First-principles data

formula & theory & remark & E_segr vs the same defect in bulk IrAl (<0 = bound) [eV] \\
\hline
diffusion of the Ir vacancy along the Σ5 (310)[001] symmetric tilt grain boundary in CsCl-type IrAl & r2SCAN & not checked against measurements & 0.61 \\